r2SCAN molecular dynamics run on initially bare TiN(100), then modified (added O: 8.4 per nm²), recoil ejection of TiO from the surface, kick along the outward normal to the group TiO as a whole with ligands that it shared with its neighbours, which has 5 Ti-N and 1 O-Ti bonds to the surface and whose Ti lies 1.80 Å below the highest atom, 0.71 nm² cell at 0 K, one trajectory after a recoil of 13.85 eV finished: magnetic moment within the TiO's atomic spheres (at 83.65 fs) = 0.98 μB, magnetic moment within the TiO's atomic spheres (at 104.53 fs) = 1.03 μB, magnetic moment within the TiO's atomic spheres (at 124.18 fs) = 1.07 μB, magnetic moment within the TiO's atomic spheres (at 152.25 fs) = 1.12 μB, magnetic moment within the TiO's atomic spheres (at 183.1 fs) = 1.14 μB